mBJ predicts that GaAl3S6 (Cm) has a me* of 0.56 m0.
PBEsol predicts that InGa2AlO6 (R3) (+1% uniaxial strain along [0001]) has a me* of 0.25 m0.
PBE gives InGaO₃ (C2/m, no. 12) (pressure: 16 GPa) a me* of 0.21 m0.
AM05 predicts that yttrium monoaluminate (Imma, no. 74) ([001] axis strained uniaxially by +0.75%) has a me* of 0.79 m0.
r²SCAN gives a sheet of VReS4 a me* of 0.53 m0.
PBEsol predicts that BaPbHfZrO₆ (Pmmm, no. 47) (remark: doubtful) has a me* of 0.63 m0.
PBEsol predicts that cubic barium titanium oxide (Pm3̄m, no. 221) (+2.4% (001) biaxial strain) has a me* of 0.60 m0. When unstrained BaTiO3 (phase not stated) is measured, the electron mass is 10 m_e (smallest effective mass, slightly oxygen-deficient).
GFN1-xTB (tight binding) predicts that 2H-tungsten(IV) sulfide (+3% (0001) biaxial strain) has a me* of 0.53 m0.
WC predicts that LuGa₂AlO₆ (R3, no. 146) has a me* of 0.32 m0.
PBE predicts that indium digermanate (Fd3̄m, no. 227) has a me* of 0.17 m0.
PBE predicts that B₂AlGaO₆ (R3̄, no. 148) (pressure: 15 GPa) has a me* of 0.78 m0.
LDA predicts that Mo4S3Se2Te3 (Pm) (+3% biaxial strain in the (001) plane, other dimensions held) (remark: doubtful) has a me* of 0.62 m0.
PBE predicts that ScPb₂SbO₆ (Fm3̄m, no. 225) has a me* of 0.31 m0.
PBEsol predicts that AgGaSeS (I2₁2₁2₁, no. 24) has a me* of 0.09 m0.
PBEsol gives lithium orthoarsenate (I4/mmm, no. 139) a me* of 0.98 m0.
PBE predicts that Ag6GeMoS8 (Pm) has a me* of 0.94 m0.